compound & space group & system & functional & remark & result \\
\hline
hexagonal intermetallic Sc3PtGa2Al3 & P-62m, hexagonal & manganese atom occupying a scandium lattice site, 1-in-9 replacement & GGA-PBEsol & - & average DOS within approximately ±0.4 eV of the Fermi level 0.332 states/eV per atom; spin polarization near EF 6.55 %; net magnetic moment of the simulation cell (spin only) 4.084 μB; largest local spin magnetic moment μ_spin 3.789 μB \\
pyrite-type platinum pernitride & - & iridium atom occupying a platinum lattice site, 1-in-8 replacement & r²SCAN & - & theoretical maximum bandgap in the neighbourhood of the Fermi energy 1.109 eV; theoretical E_LUMO − E_HOMO 0.000 eV \\
tetragonal cesium gold manganese bromide (Cs2AuMnBr6) & I4/mmm, tetragonal & - & HSE & - & unit-cell edge length a 8.072 angstrom; unit cell dimension c 11.00 angstrom; density ρ 4.621 g cm⁻³; mean nearest-neighbour distance 2.749 angstrom; shortest interatomic distance 2.435 angstrom \\
tetragonal intermetallic Ca2PdZn3Al4 & P-4m2, tetragonal & - & optB86b-vdW & - & average DOS within approximately ±0.4 eV of the Fermi level 0.454 states/eV per atom \\
monoclinic lanthanum iridium rhodium oxide (La6IrRhO14) & C2/m, monoclinic & - & HSE & - & magnetization M 0.18 μB per atom \\
tetragonal intermetallic W4Co8Ni3Pt & I4/mmm, tetragonal & - & r²SCAN & - & average DOS within approximately ±0.4 eV of the Fermi level 0.854 states/eV per atom; mixing energy relative to WCo2Pt and WCo2Ni in the P4/mmm structure 4.057 meV/atom \\
cubic magnesium thallium manganese fluoride (MgTl2MnF6) & Fm-3m, cubic & - & PBEsol+DMFT & - & largest long-lived d-shell local moment in the paramagnetic state 4.914 μB; max. instantaneous d moment 4.923 μB \\
tetragonal intermetallic Fe3Pt2Pd & P4/mmm, tetragonal & - & EAM (force field) & - & incompressibility 197 GPa \\
trigonal zinc sulfide (ZnS) & P3m1, trigonal & scandium atom occupying a zinc lattice site (site 1 of 8), 1-in-24 replacement & DD-RSH-CAM & - & theoretical E_LUMO − E_HOMO 0.000 eV; net magnetic moment of the simulation cell (spin only) 1 μB; largest local spin magnetic moment μ_spin 0.298 μB \\
Mg2ZnO3 & Ama2 & (010) surface, 11.9 Å film & MS1 & doubtful: it includes the strain energy of another functional's geometry & surface energy γ 0.85 J m⁻² \\
monoclinic sodium tantalum bromide (NaTaBr6) & C2/m, monoclinic & two-dimensional (2D) nanosheet, number of layers: 2 & r2SCAN+D3(BJ) & - & electron affinity χ 4.99 eV \\
tetragonal intermetallic MnPd3Al4 & P4/mmm, tetragonal & - & MACE-MPA-0 (machine-learned potential) & - & ΔHf -0.72 eV atom⁻¹ \\